DFT results

Si₂CGe (space group Cm), -1.5% biaxial strain parallel to (001) by LDA -> computed VBM–CBM gap 0.00 eV
cobalt gallium germanide (Co₄Ga₃Ge) (space group R-3m), fixed Co₄Ga₃Sn cell by HSE06 -> computed VBM–CBM gap 0.00 eV
CaOF (space group C2/m) by optPBE-vdW -> computed VBM–CBM gap 3.43 eV
calcium indium oxide (Ca₇In₃O₂) (space group Cmmm), at p = 0.5 GPa by SCAN+rVV10 -> computed VBM–CBM gap 0.00 eV
Co-Ru-Al compound Co₃RuAl₂ (space group Cm) by HISS (remark: doubtful: the cell isn't fully relaxed) -> computed VBM–CBM gap 0.00 eV
beryllium lead tin arsenide (BePbSn₂As₄) (space group I-4) by HSE06 -> computed VBM–CBM gap 0.00 eV
Ir-Ag compound IrAg₇ (space group Fm-3m), fixed IrPd₇ cell by LDA (VWN) -> computed VBM–CBM gap 0.00 eV
calcium tin fluoride (Ca₃SnF₂) (space group Cmcm), at p = 0.5 GPa by SG4 -> computed VBM–CBM gap 0.99 eV